First-principles data

Within PBEsol, AlBN2 [R3m, no. 160] (+0.8% strain applied along the [0001] axis) is found to have a volume of 8.2 Å^3/atom.
Sc2AuCu [Fm-3m, no. 225] was studied in SevenNet-l3i5 (machine-learned potential), where its volume equals 18.6 Å^3/atom.
Within MS0, AgCu2AuSn2 [I4mm] (remark: doubtful: it includes the strain energy of another functional's geometry) is found to have a formation enthalpy of -0.08 eV per atom.
HfRuRh2B [P4/mmm, no. 123] was studied in MACE-MPA-0 (machine-learned potential), where its formation enthalpy equals -0.69 eV per atom.
Within r2SCAN, W2CrFe [Fm-3m, no. 225] is found to have a volume of 13.6 Å^3/atom.
TiSnTe4 [P3m1, no. 156] (-1.5% (0001) biaxial strain) was studied in r²SCAN+rVV10, where its DOS within ~0.2 eV of EF equals 0.409 states/eV per atom, its strain energy per atom equals 3.222 meV per atom and its average in-plane normal stress (+ tensile, − compressive) equals -1.178 GPa.
Within HSE06, CsRbAl2S4 [C2] is found to have a calculated bandgap energy of 4.43 eV.
CaMgGe [F-43m] (on the lattice of CaMgSi) was studied in PBEsol+D3(BJ), where its calculated minimum direct band gap equals 1.209 eV.